Computed values

[r2SCAN+rVV10] a (110) superlattice of perovskite SrTiO3 and SrHfO3, 3 and 1 cation planes in turn, stress-free (remark: not checked against measurements): E − 0.75 E(perovskite SrTiO3) − 0.25 E(perovskite SrHfO3) = 66.9 meV per formula unit